Computed values

With rev-vdW-DF2, we obtain for rhombohedral Sr$_2$PtZn in R3m, #160 a magnetic moment of 0.00 μB/atom.

With DFT-r2SCAN, we obtain for tetragonal CeCoSi in P4/nmm, #129 a magnetic moment of 0.13 μB/atom.

With DFT-r2SCAN, we obtain for orthorhombic Ca$_2$Ag$_3$ in Cmce, #64 a magnetic moment of 0.00 μB/atom.

Calculations on hexagonal SrNiO$_3$ in P6$_3$/mmc, #194 with r2SCAN+U yield a magnetic moment of 0.00 μB/atom.

With DFT-r2SCAN, we obtain for Y2ZrO5 in P21/c a magnetic moment of 0.00 μB/atom.

With r2SCAN+rVV10, we obtain for BiTh3Te2 in P4/mmm a magnetic moment of 0.00 μB/atom.

With DFT-r2SCAN, we obtain for tetragonal CoZn$_3$ in I4/mmm, #139 a magnetic moment of 0.26 μB/atom.

Calculations on triclinic Rb$_{16}$K$_7$CrRh$_8$Cl$_{48}$ in P1, #1 with DFT-r2SCAN (remark: the magnetic order is undecided) yield a magnetic moment of 0.04 μB/atom.

With DFT-r2SCAN, we obtain for cubic CrRh$_3$ in Pm$\bar{3}$m, #221 a magnetic moment of 0.00 μB/atom.

With DFT-r2SCAN, we obtain for orthorhombic Pd$_4$SiAs in Pnma, #62 a magnetic moment of 0.00 μB/atom.

Calculations on orthorhombic MoOF$_3$ in Cmcm, #63 with HSE06+D3 (remark: the magnetic order is undecided) yield a magnetic moment of 0.00 μB/atom.

With DFT-HSE06, we obtain for trigonal Sr$_5$Nb$_4$O$_{15}$ in P$\bar{3}$c1, #165 a magnetic moment of 0.00 μB/atom.

Calculations on rhombohedral MgZnSn$_2$(SO$_4$)$_6$ in R3, #146 with r2SCANh yield a magnetic moment of 0.00 μB/atom.

With DFT-HSE06, we obtain for AgCu2AsTe4 in I-42m a magnetic moment of 0.00 μB/atom.

Calculations on tetragonal Mg$_2$CdZnSe$_4$ in I$\bar{4}$2m, #121 with DFT-HSE06 yield a magnetic moment of 0.00 μB/atom.

With HSE06+D3, we obtain for enargite-type Cu$_3$SbS$_4$ a magnetic moment of 0.00 μB/atom.